When the Bi_2 cluster on a 1T-SnS2 monolayer (lowest-energy 2D structure, lying flat) is calculated with r²SCAN+rVV10, the shortest Bi-Bi distance in the cluster is 2.86 angstrom, the distance to the nearest surface S atom is 2.58 angstrom, the cluster charge by Bader (QTAIM) partitioning is 0.72 e, the net Hirshfeld spin moment of the cluster is 0.0 Bohr magnetons and the metal–support adhesion energy of the whole cluster, with the free cluster held in its adsorbed shape (positive if bound) is 0.53 eV.
We ran r²SCAN+rVV10 on monolayer WS2 with an adsorbed Bi_4 cluster (lowest-energy 2D structure, lying flat) and found that its shortest Bi-Bi distance in the cluster is 2.94 angstrom, its distance to the nearest surface S atom is 3.65 angstrom, its cluster charge by Bader (QTAIM) partitioning is 0.22 e, its net Hirshfeld spin moment of the cluster is 0.0 Bohr magnetons and its metal–support adhesion energy of the whole cluster, with the free cluster held in its adsorbed shape (positive if bound) is 0.79 eV.
When a 2-atom Bi cluster on Ir(111) (lowest flat-lying form) is calculated with r²SCAN+rVV10, the shortest Bi-Bi distance in the cluster is 3.57 angstrom, the distance to the nearest surface Ir atom is 2.68 angstrom, the cluster charge by Bader (QTAIM) partitioning is 1.08 e, the net Hirshfeld spin moment of the cluster is 0.0 Bohr magnetons and the metal–support adhesion energy of the whole cluster, with the free cluster held in its adsorbed shape (positive if bound) is 7.72 eV.